Computed values

PdK4P2S8 (P-1, No. 2) by r²SCAN+rVV10 → ρ 2.54 g cm⁻³, energy above the convex hull of competing phases -18 meV per atom, atomisation energy per atom 3.65 eV per atom
Te4I2Br2 (Cm, No. 8) by r²SCAN+rVV10 → formation enthalpy -0.14 eV per atom
Hf3O2Se2S2 (P-3m1, No. 164) by r²SCAN+rVV10 → average volume per atom 19.4 A^3/atom
PbVZr6 (Pm-3, No. 200) by PBE → formation enthalpy 0.01 eV per atom
monoclinic iron(III) niobate (P2/c, No. 13) by r²SCAN+rVV10 → calculated bandgap 1.93 eV [observed: optical gap = 2.04 eV (monoclinic, powder, diffuse reflectance)]
Nb3Se4 (P63/m, No. 176) by r²SCAN → formation enthalpy -1.03 eV per atom
OsC2O2I2 (C2/c, No. 15) by r²SCAN+D3 → formation enthalpy -0.60 eV per atom
Co3TaB2 (P6/mmm, No. 191) by PBE → shear modulus of elasticity 166.9 GPa, elastic modulus 419 GPa
Bi2Mn2Ba2O (P63/mmc, No. 194) by r²SCAN → net magnetization 0.00 μ_B/atom
ArTl2F6 (Fm-3m, No. 225) by r²SCAN → calculated min. direct gap 1.36 eV
InFe3BaO7 (P312, No. 149) by r²SCAN → net magnetization 0.00 μ_B/atom
vanadium triiodide (P-1, No. 2) by r²SCAN+U+rVV10 → formation enthalpy -0.58 eV per atom [observed: VI3 (phase not stated): formation enthalpy = -280.33 kJ/mol, or -0.72636 eV/atom (298 K)]
IrKSe2 (R-3m, No. 166) by HSE06 → calculated min. direct gap 2.14 eV
BiLi3O4 (I4/mmm, No. 139) by HSE06 → calculated bandgap 2.55 eV
FePtAu (P4mm) by r²SCAN → formation enthalpy -0.17 eV per atom
CrMnTlO4 (Pmmn, No. 59) by r²SCAN+rVV10 → ρ 6.64 g cm⁻³, energy above the convex hull of competing phases -10 meV per atom, atomisation energy per atom 4.96 eV per atom